Calculated properties

- reaction Al(CH$_3$CH(CH$_2$)CH$_3$)3* → Al(CH$_3$CH(CH$_2$)CH$_3$)2* + CH$_3$CH(CH$_2$)CH$_3$* on Al-terminated NiAl(100): rev-vdW-DF2 (remark: this method missed its lab check) activation barrier relative to the adsorbed reactant 0.03 eV, E$_a$,app (from the gas-phase reactant) -1.75 eV
- reaction Al(iPr-amd)(C2H5)* → Al(C2H5)* + iPr-amd* on Al/Cu-terminated η2-CuAl(001) (axes b < c < a), iPr-amd: N,N'-diisopropylacetamidinate: RPBE//rev-vdW-DF2 (remark: a much lower path may exist) activation barrier relative to the adsorbed reactant 0.90 eV
- reaction Ti(N(CH3)2)3* → Ti(N(CH3)2)2* + N(CH3)2* on Si/Ti-terminated C54-TiSi2(131) (axes a < b < c): optB88-vdW//rev-vdW-DF2 (remark: the same calculation in rev-vdW-DF2 missed its lab check) activation barrier relative to the adsorbed reactant 1.05 eV
- reaction Mo(CH2CHCH2)Cp(CO)2* → Mo(CH2CHCH)Cp(CO)2* + H* on Mo(110) precovered with 9.1 NH per nm², supercell area of 1.75 nm²: rev-vdW-DF2 (remark: this method missed its lab check on clean surfaces' barriers; the layer has a lower arrangement that the search missed; the layer rearranges into a higher form than its reference, and a lower one may exist) activation barrier relative to the adsorbed reactant 0.99 eV, E$_a$,app (from the gas-phase reactant) -2.04 eV
- the reaction AlH(N(CH3)3)* → Al(N(CH3)3)* + H* on Al-terminated D023-ZrAl3(110): rev-vdW-DF2 (remark: this method missed its lab check) activation barrier relative to the adsorbed reactant 0.37 eV
- the reaction SiClI3* → SiI3* + Cl* on Mo/Si-terminated tetragonal MoSi2(110): optB88-vdW//rev-vdW-DF2 (remark: the same calculation in rev-vdW-DF2 missed its lab check) activation barrier relative to the adsorbed reactant 0.52 eV, E$_a$,app (from the gas-phase reactant) -2.64 eV
- the reaction AlH(CH3)2Cl* → AlH(CH3)2* + Cl* on Al/Ru-terminated RuAl(110): rev-vdW-DF2 (remark: this method missed its lab check; the saddle is mainly another motion than the bond's breaking; further bonds break past the saddle) activation barrier relative to the adsorbed reactant 0.00 eV
- RhCl(PF3)2(ads) → RhCl(PF3)(ads) + PF3(ads) on B-covered Rh(211), initial B coverage 11.2 atoms nm⁻², A = 1.78 nm²: rev-vdW-DF2 (remark: this method missed its lab check on clean surfaces' barriers; the surface itself rearranges; a bond is so stretched that an adsorbate may be little more than its pieces; it may split as it lands) activation barrier relative to the adsorbed reactant 0.08 eV
- *Mo(HBr)(NH)Br → *Mo(NH)Br + *HBr on β-Mo$_2$N(001) (Mo/N-terminated): optB88-vdW//rev-vdW-DF2 (remark: the same calculation in rev-vdW-DF2 missed its lab check; the program warned about an electronic state) activation barrier relative to the adsorbed reactant 0.60 eV
- the reaction chd* → cyclo[CH2CHCHCHCHCH]* + H* on Ir(111) precovered with 2.9 PF3 per nm², 1.03 nm² cell, chd: 1,3-cyclohexadiene: rev-vdW-DF2 (remark: this method missed its lab check on clean surfaces' barriers) activation barrier relative to the adsorbed reactant 0.58 eV, transition-state energy relative to that on the clean surface, both referenced to the gas phase 0.36 eV
- splitting of surface-bound ScBr$_3$ into surface-bound ScBr$_2$ and Br on the Al/Sc-terminated (111) face of Al$_3$Sc already carrying 3.4 CH$_3$CH(CH$_2$)CH$_3$ adsorbates per square nanometer, supercell area of 1.16 nm²: RPBE//rev-vdW-DF2 (remark: the layer rearranges into a higher form than its reference, and a lower one may exist; the barrier may be too high, as the path starts above the reactants' lowest state; the saddle has no imaginary mode on a rigid slab; the reactant is unbound in this method, so this means little) activation barrier relative to the adsorbed reactant 0.61 eV
- the reaction cyclo[C(CHC)CHCHCHCH]* → cyclo[C(CHC)CCHCHCH]* + H* on Al-terminated Ni2Al3(10-11): r2SCAN+rVV10//rev-vdW-DF2 (remark: the same calculation in rev-vdW-DF2 missed its lab check) activation barrier relative to the adsorbed reactant 1.52 eV
- Si$_3$H$_8$(ad) → SiH$_3$SiHSiH$_3$(ad) + H(ad) on Co/Si-terminated CoSi(100) precovered with 8.5 × 10¹⁴ Cl atoms/cm², supercell area of 1.17 nm²: RPBE//rev-vdW-DF2 (remark: the surface itself rearranges; it may split as it lands; the layer rearranges into a higher form than its reference, and a lower one may exist; the barrier may be too low, as DFT didn't follow the whole path; the reactant is unbound in this method, so this means little) activation barrier relative to the adsorbed reactant 2.66 eV
- elementary step Si$_3$H$_8$* ⟶ SiH$_3$SiH$_2$* + SiH$_3$* on Mo$_3$Si(110) (Si termination) precovered with 3.0 CO/nm², supercell area of 1.35 nm²: optB88-vdW//rev-vdW-DF2 (remark: the same calculation in rev-vdW-DF2 missed its lab check on clean surfaces' barriers; it may split as it lands) activation barrier relative to the adsorbed reactant 0.44 eV
- dissociation of adsorbed TiBr$_4$ into TiBr$_3$* and Br* on Al-terminated Al$_3$Ti(110) bearing 7.1 CH$_3$ per nm², supercell area of 1.4 nm²: rev-vdW-DF2 (remark: this method missed its lab check on clean surfaces' barriers; an adsorbed state may be short-lived; the layer has a lower arrangement that the search missed; the search may have missed a lower arrangement of the layer; the layer is metastable; getting through the layer probably has a higher barrier) activation barrier relative to the adsorbed reactant 1.15 eV
- reaction PtF6* → PtF5* + F* on Si-terminated PtSi(011) (axes b < a < c) precovered with 5.1 F per nm², supercell area of 1.58 nm²: rev-vdW-DF2 (remark: this method missed its lab check on clean surfaces' barriers; the surface itself rearranges; an adsorbed state may be short-lived; the barrier may be too high, as the path starts above the reactants' lowest state; the layer rearranges into a higher form than its reference, and a lower one may exist; a lower path, on which other bonds change too, may exist; further bonds break past the saddle) activation barrier relative to the adsorbed reactant 0.47 eV
- RuCl4* dissociation to RuCl3* + Cl* on Al/Ru(0001) with 13.8 Al atoms/nm², A = 1.02 nm²: r2SCAN+rVV10//rev-vdW-DF2 (remark: the same calculation in rev-vdW-DF2 missed its lab check on clean surfaces' barriers; may be bound too weakly, as this method favours another spin; further bonds break past the saddle) activation barrier relative to the adsorbed reactant 0.48 eV, E$_a$,app (from the gas-phase reactant) -5.76 eV, transition-state energy relative to that on the clean surface, both referenced to the gas phase 0.68 eV
- decomposition of W(CH$_3$)$_6$* to W(CH$_2$)(CH$_3$)$_5$* + H* over silicon-terminated tetragonal WSi$_2$(112) with preadsorbed iodine (4.8 atoms/nm²), supercell area of 1.24 nm²: r2SCAN+rVV10//rev-vdW-DF2 (remark: the same calculation in rev-vdW-DF2 missed its lab check on clean surfaces' barriers; the surface itself rearranges; the layer rearranges into a higher form than its reference, and a lower one may exist; a lower path, on which other bonds change too, may exist; only an estimate, as no saddle converged) activation barrier relative to the adsorbed reactant 2.51 eV, E$_a$,app (from the gas-phase reactant) 2.08 eV
- surface reaction RuCl2(CO)3* → RuCl(CO)3* + Cl* on the (110) face of CsCl-type RuSi with mixed Ru–Si termination and 6.2 preadsorbed CH3 per nm², A = 0.97 nm²: r2SCAN+rVV10//rev-vdW-DF2 (remark: the same calculation in rev-vdW-DF2 missed its lab check on clean surfaces' barriers; the surface itself rearranges; the layer rearranges into a higher form than its reference, and a lower one may exist; an adsorbed state may be short-lived; the barrier may be too high, as the path starts above the reactants' lowest state; the saddle has no imaginary mode on a rigid slab) activation barrier relative to the adsorbed reactant 0.56 eV
- surface AlH(CH$_3$)$_2$ splitting into AlH(CH$_3$) and CH$_3$, all adsorbed, on Al/Co-terminated CoAl(110) precovered with 6.6 CO per nm², supercell area of 0.91 nm²: optB88-vdW//rev-vdW-DF2 (remark: the same calculation in rev-vdW-DF2 missed its lab check on clean surfaces' barriers; the layer rearranges into a higher form than its reference, and a lower one may exist) activation barrier relative to the adsorbed reactant 0.80 eV, E$_{TS}$ − E(separately adsorbed products) 1.00 eV, E$_a$,app (from the gas-phase reactant) -1.16 eV
- Ta(NH$_3$)F$_5$* → TaF$_5$* + NH$_3$* on TaN(10$\bar{1}$1) (ε phase, N-term.): RPBE//rev-vdW-DF2 activation barrier relative to the adsorbed reactant 0.60 eV
- reaction Cu(hfac)(cod)* → Cu(hfac)* + cod* on Al-terminated θ-CuAl2(001) precovered with 15.9 Al per nm², 1.83 nm² cell, cod: 1,5-cyclooctadiene, hfac: hexafluoroacetylacetonate: r2SCAN+rVV10//rev-vdW-DF2 (remark: the same calculation in rev-vdW-DF2 missed its lab check on clean surfaces' barriers; the surface itself rearranges; the saddle has no imaginary mode on a rigid slab) activation barrier relative to the adsorbed reactant 0.55 eV
- the reaction SiN(C(CH3)(NCH(CH3)2))(CH(CH3)2)* → iPr-amd* + Si* on Co/Si-terminated CoSi2(110), iPr-amd: N,N'-diisopropylacetamidinate: optB88-vdW//rev-vdW-DF2 (remark: the same calculation in rev-vdW-DF2 missed its lab check) activation barrier relative to the adsorbed reactant 0.93 eV
- CH$_3$N* → CH$_3$* + N* on the Ni/Si-terminated NiSi(010) surface (lattice parameters b < a < c): RPBE//rev-vdW-DF2 activation barrier relative to the adsorbed reactant 1.79 eV
- conversion of adsorbed Hf(NH$_3$)I$_4$ to adsorbed Hf(NH$_2$)(HI)I$_3$ on the Hf/N-terminated HfN(100) surface: RPBE//rev-vdW-DF2 activation barrier relative to the adsorbed reactant 1.53 eV
- reaction SiH$_4$* → SiH$_3$* + H* on Si-terminated MnP-type RhSi(011) (axes b < a < c) precovered with 12.6 Si per nm², supercell area of 1.58 nm²: RPBE//rev-vdW-DF2 (remark: the search may have missed a lower arrangement of the layer; the reactant is unbound in this method, so this means little) activation barrier relative to the adsorbed reactant 0.46 eV
- surface reaction Ta(CH$_3$)$_3$Cl$_2$* → Ta(CH$_2$)(CH$_3$)$_2$Cl$_2$* + H* over Al-terminated Al$_3$Ta(110) with a preadsorbed H density of 17.2 per nm², supercell area of 1.4 nm²: r2SCAN+rVV10//rev-vdW-DF2 (remark: the same calculation in rev-vdW-DF2 missed its lab check on clean surfaces' barriers; the surface itself rearranges; the layer rearranges into a higher form than its reference, and a lower one may exist; the search may have missed a lower arrangement of the layer; may include a further rebuilding of the surface; a lower path may have been missed) activation barrier relative to the adsorbed reactant 1.72 eV, E$_a$,app (from the gas-phase reactant) 0.81 eV